Formula & Symmetry & Theory & Bulk modulus K [GPa] \\
\hline
MgZn4S3Se2 & R3m, No. 160 & DFT-PBEsol & 68 \\